First-principles data

crystal	space group	system	method	remark	result
AgCd2InS4	Pmn21	temperature: 300	HSE	-	lattice thermal conductivity in its best direction at 300 K by the Boltzmann equation in HSE06 3.84 W/(m K); mean lattice thermal conductivity with one isotope of each element at 300 K by the Boltzmann equation in HSE06 3.57 W/(m K); share of the heat-carrying phonons' scattering that is by four-phonon collisions at 300 K by the Boltzmann equation in HSE06 29.3 %; free path beyond which half of the heat is carried at 300 K by the Boltzmann equation in HSE06 157.7 nm; lattice thermal conductivity along a at 300 K by the Boltzmann equation in HSE06 3.35 W/(m K); lattice thermal conductivity along b at 300 K by the Boltzmann equation in HSE06 3.44 W/(m K)
Ta2O5 (tantalum oxide)	Pmmn	-	HSE	-	lattice thermal conductivity in its best direction at 300 K by the Boltzmann equation in HSE06 19.04 W/(m K)
CaTa4O11 (calcium tantalum oxide)	P6322	-	HSE	-	lattice thermal conductivity in its best direction at 300 K by the Boltzmann equation in HSE06 2.99 W/(m K)
FO2Sb	Cc	temperature: 300	HSE	-	lattice thermal conductivity in its best direction at 300 K by the Boltzmann equation in HSE06 14.82 W/(m K); mean lattice thermal conductivity with one isotope of each element at 300 K by the Boltzmann equation in HSE06 10.44 W/(m K); share of the heat-carrying phonons' scattering that is by four-phonon collisions at 300 K by the Boltzmann equation in HSE06 5.0 %; free path beyond which half of the heat is carried at 300 K by the Boltzmann equation in HSE06 36.3 nm; lattice thermal conductivity along a at 300 K by the Boltzmann equation in HSE06 11.39 W/(m K); lattice thermal conductivity along b at 300 K by the Boltzmann equation in HSE06 7.71 W/(m K)
CuAl5S8 (copper aluminum sulfide)	P-42m	-	HSE	-	lattice thermal conductivity in its best direction at 300 K by the Boltzmann equation in HSE06 8.29 W/(m K)
Ca2HgCdSe4	I-42m	temperature: 300	HSE	-	lattice thermal conductivity in its best direction at 300 K by the Boltzmann equation in HSE06 1.69 W/(m K); mean lattice thermal conductivity with one isotope of each element at 300 K by the Boltzmann equation in HSE06 1.46 W/(m K); share of the heat-carrying phonons' scattering that is by four-phonon collisions at 300 K by the Boltzmann equation in HSE06 21.0 %; free path beyond which half of the heat is carried at 300 K by the Boltzmann equation in HSE06 20.3 nm; lattice thermal conductivity along a at 300 K by the Boltzmann equation in HSE06 1.69 W/(m K); lattice thermal conductivity along b at 300 K by the Boltzmann equation in HSE06 1.69 W/(m K)
La2Pt2O7	Fd-3m	-	HSE	-	lattice thermal conductivity in its best direction at 300 K by the Boltzmann equation in HSE06 13.09 W/(m K)
SSeSi	P21/c	temperature: 300	HSE06+D3	-	lattice thermal conductivity in its best direction at 300 K by the Boltzmann equation in HSE06 6.30 W/(m K); mean lattice thermal conductivity with one isotope of each element at 300 K by the Boltzmann equation in HSE06 3.60 W/(m K); share of the heat-carrying phonons' scattering that is by four-phonon collisions at 300 K by the Boltzmann equation in HSE06 13.4 %; free path beyond which half of the heat is carried at 300 K by the Boltzmann equation in HSE06 22.1 nm; lattice thermal conductivity along a at 300 K by the Boltzmann equation in HSE06 1.43 W/(m K); lattice thermal conductivity along b at 300 K by the Boltzmann equation in HSE06 3.17 W/(m K)
GeO	P212121	-	HSE	-	lattice thermal conductivity in its best direction at 300 K by the Boltzmann equation in HSE06 2.86 W/(m K)
double perovskite MgO6Sr2W	I4/m	temperature: 300	HSE	-	lattice thermal conductivity in its best direction at 300 K by the Boltzmann equation in HSE06 2.52 W/(m K); mean lattice thermal conductivity with one isotope of each element at 300 K by the Boltzmann equation in HSE06 2.26 W/(m K); share of the heat-carrying phonons' scattering that is by four-phonon collisions at 300 K by the Boltzmann equation in HSE06 21.7 %; free path beyond which half of the heat is carried at 300 K by the Boltzmann equation in HSE06 1.7 nm; lattice thermal conductivity along a at 300 K by the Boltzmann equation in HSE06 2.09 W/(m K); lattice thermal conductivity along b at 300 K by the Boltzmann equation in HSE06 2.09 W/(m K)
hexagonal perovskite Ba5O15Ta4	-	temperature: 300	HSE	-	lattice thermal conductivity in its best direction at 300 K by the Boltzmann equation in HSE06 3.08 W/(m K); mean lattice thermal conductivity with one isotope of each element at 300 K by the Boltzmann equation in HSE06 2.66 W/(m K); share of the heat-carrying phonons' scattering that is by four-phonon collisions at 300 K by the Boltzmann equation in HSE06 9.0 %; free path beyond which half of the heat is carried at 300 K by the Boltzmann equation in HSE06 9.3 nm; lattice thermal conductivity along a at 300 K by the Boltzmann equation in HSE06 3.08 W/(m K); lattice thermal conductivity along b at 300 K by the Boltzmann equation in HSE06 3.08 W/(m K)
AlSbTeZn	R3m	temperature: 300	HSE06+D3	-	lattice thermal conductivity in its best direction at 300 K by the Boltzmann equation in HSE06 18.54 W/(m K); mean lattice thermal conductivity with one isotope of each element at 300 K by the Boltzmann equation in HSE06 18.60 W/(m K); share of the heat-carrying phonons' scattering that is by four-phonon collisions at 300 K by the Boltzmann equation in HSE06 17.0 %; free path beyond which half of the heat is carried at 300 K by the Boltzmann equation in HSE06 137.0 nm; lattice thermal conductivity along a at 300 K by the Boltzmann equation in HSE06 18.54 W/(m K); lattice thermal conductivity along b at 300 K by the Boltzmann equation in HSE06 18.54 W/(m K)
AsCuGa2Se2	I-4m2	temperature: 300, grain: 1	HSE	-	lattice thermal conductivity in its best direction at 300 K by the Boltzmann equation in HSE06 9.69 W/(m K); mean lattice thermal conductivity with one isotope of each element at 300 K by the Boltzmann equation in HSE06 8.62 W/(m K); share of the heat-carrying phonons' scattering that is by four-phonon collisions at 300 K by the Boltzmann equation in HSE06 14.0 %; free path beyond which half of the heat is carried at 300 K by the Boltzmann equation in HSE06 118.3 nm; lattice thermal conductivity along a at 300 K by the Boltzmann equation in HSE06 9.69 W/(m K); lattice thermal conductivity along b at 300 K by the Boltzmann equation in HSE06 9.69 W/(m K)
orthorhombic Y2TiO5	Pnma	-	HSE	-	lattice thermal conductivity in its best direction at 300 K by the Boltzmann equation in HSE06 9.78 W/(m K)
Ge2HgMgP4	I-4	temperature: 300	HSE	-	lattice thermal conductivity in its best direction at 300 K by the Boltzmann equation in HSE06 7.38 W/(m K); mean lattice thermal conductivity with one isotope of each element at 300 K by the Boltzmann equation in HSE06 7.29 W/(m K); share of the heat-carrying phonons' scattering that is by four-phonon collisions at 300 K by the Boltzmann equation in HSE06 14.0 %; free path beyond which half of the heat is carried at 300 K by the Boltzmann equation in HSE06 186.6 nm; lattice thermal conductivity along a at 300 K by the Boltzmann equation in HSE06 7.38 W/(m K); lattice thermal conductivity along b at 300 K by the Boltzmann equation in HSE06 7.38 W/(m K)
HfV2O6	Pmn21	temperature: 300	HSE	without scattering by spins, k-mesh untested	lattice thermal conductivity in its best direction at 300 K by the Boltzmann equation in HSE06 4.87 W/(m K); mean lattice thermal conductivity with one isotope of each element at 300 K by the Boltzmann equation in HSE06 4.73 W/(m K); lattice thermal conductivity along a at 300 K by the Boltzmann equation in HSE06 4.87 W/(m K); lattice thermal conductivity along b at 300 K by the Boltzmann equation in HSE06 4.60 W/(m K); lattice thermal conductivity along c at 300 K by the Boltzmann equation in HSE06 4.65 W/(m K)
BaLu2O4	Pnma	-	HSE	-	lattice thermal conductivity in its best direction at 300 K by the Boltzmann equation in HSE06 10.12 W/(m K)
Ga4SnO8	C2/m	-	HSE	-	lattice thermal conductivity in its best direction at 300 K by the Boltzmann equation in HSE06 19.43 W/(m K); rise in the lattice thermal conductivity in HSE06 at 300 K with one isotope of each element 1.34 %
PdV2O6 (palladium vanadium oxide)	P-1	temperature: 300	HSE	-	lattice thermal conductivity in its best direction at 300 K by the Boltzmann equation in HSE06 6.32 W/(m K); mean lattice thermal conductivity with one isotope of each element at 300 K by the Boltzmann equation in HSE06 5.34 W/(m K); share of the heat-carrying phonons' scattering that is by four-phonon collisions at 300 K by the Boltzmann equation in HSE06 18.0 %; free path beyond which half of the heat is carried at 300 K by the Boltzmann equation in HSE06 9.7 nm; lattice thermal conductivity along a at 300 K by the Boltzmann equation in HSE06 4.71 W/(m K); lattice thermal conductivity along b at 300 K by the Boltzmann equation in HSE06 5.10 W/(m K)
BaO8P2Ti	C2/c	temperature: 300	HSE	-	lattice thermal conductivity in its best direction at 300 K by the Boltzmann equation in HSE06 2.46 W/(m K); mean lattice thermal conductivity with one isotope of each element at 300 K by the Boltzmann equation in HSE06 1.74 W/(m K); share of the heat-carrying phonons' scattering that is by four-phonon collisions at 300 K by the Boltzmann equation in HSE06 17.3 %; free path beyond which half of the heat is carried at 300 K by the Boltzmann equation in HSE06 2.2 nm; lattice thermal conductivity along a at 300 K by the Boltzmann equation in HSE06 1.18 W/(m K); lattice thermal conductivity along b at 300 K by the Boltzmann equation in HSE06 2.46 W/(m K)
Hf3SnO8 (hafnium tin oxide)	P2	temperature: 300	HSE	-	lattice thermal conductivity in its best direction at 300 K by the Boltzmann equation in HSE06 13.96 W/(m K); mean lattice thermal conductivity with one isotope of each element at 300 K by the Boltzmann equation in HSE06 12.24 W/(m K); share of the heat-carrying phonons' scattering that is by four-phonon collisions at 300 K by the Boltzmann equation in HSE06 3.0 %; free path beyond which half of the heat is carried at 300 K by the Boltzmann equation in HSE06 64.4 nm; lattice thermal conductivity along a at 300 K by the Boltzmann equation in HSE06 13.72 W/(m K); lattice thermal conductivity along b at 300 K by the Boltzmann equation in HSE06 9.16 W/(m K)
NiVO4 (nickel vanadium oxide)	C2/m	temperature: 300	HSE	without scattering by spins	lattice thermal conductivity in its best direction at 300 K by the Boltzmann equation in HSE06 17.01 W/(m K); mean lattice thermal conductivity with one isotope of each element at 300 K by the Boltzmann equation in HSE06 13.44 W/(m K); lattice thermal conductivity along a at 300 K by the Boltzmann equation in HSE06 15.89 W/(m K); lattice thermal conductivity along b at 300 K by the Boltzmann equation in HSE06 17.01 W/(m K); lattice thermal conductivity along c at 300 K by the Boltzmann equation in HSE06 7.79 W/(m K)
PbZn2O4	Imma	-	HSE	-	lattice thermal conductivity in its best direction at 300 K by the Boltzmann equation in HSE06 8.92 W/(m K)
Gd3ScO6 (gadolinium scandium oxide)	R-3	temperature: 300	HSE	without scattering by spins	lattice thermal conductivity in its best direction at 300 K by the Boltzmann equation in HSE06 10.00 W/(m K); mean lattice thermal conductivity with one isotope of each element at 300 K by the Boltzmann equation in HSE06 9.67 W/(m K); lattice thermal conductivity along a at 300 K by the Boltzmann equation in HSE06 10.00 W/(m K); lattice thermal conductivity along b at 300 K by the Boltzmann equation in HSE06 10.00 W/(m K); lattice thermal conductivity along c at 300 K by the Boltzmann equation in HSE06 8.81 W/(m K)
cubic La2O3	Ia-3	-	HSE	-	lattice thermal conductivity in its best direction at 300 K by the Boltzmann equation in HSE06 6.37 W/(m K)
CDy2O5	Cmcm	-	HSE	-	lattice thermal conductivity in its best direction at 300 K by the Boltzmann equation in HSE06 3.35 W/(m K)
ordered Mg0.75Zn0.25O	Pm-3m	-	HSE	-	lattice thermal conductivity in its best direction at 300 K by the Boltzmann equation in HSE06 22.13 W/(m K)
Sc2MoO6 (scandium molybdenum oxide)	P321	temperature: 300	HSE	-	lattice thermal conductivity in its best direction at 300 K by the Boltzmann equation in HSE06 2.84 W/(m K); mean lattice thermal conductivity with one isotope of each element at 300 K by the Boltzmann equation in HSE06 2.83 W/(m K); share of the heat-carrying phonons' scattering that is by four-phonon collisions at 300 K by the Boltzmann equation in HSE06 9.0 %; free path beyond which half of the heat is carried at 300 K by the Boltzmann equation in HSE06 31.5 nm; lattice thermal conductivity along a at 300 K by the Boltzmann equation in HSE06 2.84 W/(m K); lattice thermal conductivity along b at 300 K by the Boltzmann equation in HSE06 2.84 W/(m K)
Ac2Be2O5 (actinium beryllium oxide)	C2/c	-	HSE	-	lattice thermal conductivity in its best direction at 300 K by the Boltzmann equation in HSE06 2.91 W/(m K)
Cu3AsSe2S2	Pmn21	temperature: 300	HSE	-	lattice thermal conductivity in its best direction at 300 K by the Boltzmann equation in HSE06 2.56 W/(m K); mean lattice thermal conductivity with one isotope of each element at 300 K by the Boltzmann equation in HSE06 2.32 W/(m K); share of the heat-carrying phonons' scattering that is by four-phonon collisions at 300 K by the Boltzmann equation in HSE06 11.9 %; free path beyond which half of the heat is carried at 300 K by the Boltzmann equation in HSE06 87.3 nm; lattice thermal conductivity along a at 300 K by the Boltzmann equation in HSE06 2.35 W/(m K); lattice thermal conductivity along b at 300 K by the Boltzmann equation in HSE06 2.02 W/(m K)
double perovskite Ba2InNbO6	-	-	HSE	-	lattice thermal conductivity in its best direction at 300 K by the Boltzmann equation in HSE06 4.92 W/(m K)
stannite-type Ag2S4SnZn	-	-	HSE	-	lattice thermal conductivity in its best direction at 300 K by the Boltzmann equation in HSE06 2.30 W/(m K); rise in the lattice thermal conductivity in HSE06 at 300 K with one isotope of each element 0.86 %